Simulation summary

rock salt SiC (Fm-3m), +1% (001) biaxial strain | GGA-PBEsol | min. optical phonon freq. at Γ (imag. as negative) 361.2 cm-1